First-principles data

formula	system	method	remark	cleavage energy within the NiAl, with the interfacial NiAl layer remaining attached [J/m²]
the coincidence interface of NiAl(110) with N-terminated wurtzite AlN(000-1)	matched at 8:11 surface cells, rotated by 12.4°, AlN strained by 3.7% and -2.7%	r2SCAN+rVV10	not checked against measurements; an idealized interface; the partner is strained, as a thick film wouldn't be; a lower structure may exist; its electronic or magnetic state is unsure	3.85